According to DFT-r2SCAN, the (111) surface of antifluorite Li2Se in Fm-3m (17.2 Å film) has a surface energy of 0.34 J m-2.